According to revTPSS, Fe2MnGe (Fm-3m) has a formation energy of -0.21 eV atom⁻¹.
At the r2SCAN level, AgIn(SeO4)2 (No. 12) shows a formation energy of -0.88 eV atom⁻¹.
At the r2SCAN level, monoclinic ScOF (P21/c) shows a formation energy of -4.08 eV atom⁻¹.
At the r2SCAN level, Lu2Ni5B4 (No. 12) shows a formation energy of -0.53 eV atom⁻¹.
According to r2SCAN+rVV10, rock-salt calcia (No. 225) has a formation energy of -3.28 eV atom⁻¹. Measurements on it find a formation enthalpy of -641 kJ/mol (298 K).
At the r2SCAN level, Li2AuSn (No. 216) shows a formation energy of -0.55 eV atom⁻¹.
At the r2SCAN level, CuAl3P2Se2 (No. 115) shows a formation energy of -0.74 eV atom⁻¹.
According to r2SCAN+D4, skippenite (Bi2TeSe2) (R-3m) has a formation energy of -0.35 eV atom⁻¹. As measured, it has a formation enthalpy of -128 kJ/mol.